DFT results

NV⁻ in 3C-SiC with cap Sn+Sn and side C at (+2, −1.3, −2)% strain was studied in r2SCAN energies of spin-polarised determinants, where its zero-spin state above the triplet equals 0.053 eV.
Within r2SCAN energies of spin-polarised determinants, NV⁻ in (−0.5, −0.5, 0)%-strained diamond with a back-site germanium impurity is found to have a zero-spin state above the triplet of 0.21 eV.
OV⁰ in 3C-SiC with side C+C+C at (−0.5, −0.5, +0.5)% strain was studied in r2SCAN with broken-symmetry determinants, where its zero-spin state above the triplet equals 0.18 eV.